Formula & System & Functional & Remark & Result \\
\hline
cubic BP & fluorine interstitial defect (F$_{\mathrm{i}}$), q = +1 & r²SCAN + T-matrix & not checked against measurements; rough, as an atom is too loosely held to be harmonic; its structure depends on the supercell's size & phonon-scattering resonance frequency f$_{res}$ 0.95 THz \\
the gas-phase dissociation Ga(NMe3) → Ga + NMe3 & - & B2GP-PLYP-D3(BJ)//ωB97X-D3(BJ) & not checked against measurements & 0 K bond dissociation energy 0.57 eV \\
gaseous GeF3Br & name: bromotrifluorogermane & ωB97M-V//ωB97X-D3(BJ) & not checked against measurements & AIE 11.67 eV; VEA 0.43 eV; electron affinity E(optimized neutral) − E(optimized anion) 1.90 eV; vertical electron detachment energy of the anion 3.73 eV \\
4H-SiC(0001), with one H on each top Si atom, after adsorbing 6.1 HF per nm² & removal of one surface atom as SiF3(g), 0.98 nm^2 surface supercell & r²SCAN+rVV10 & not checked against measurements; a rebuilt layer, which a real surface needn't reach; an upper bound; on the hexagonally stacked one of this polytype's two terraces & energy of removal at the most favourable site found, using surface ligands where any are needed 3.38 eV \\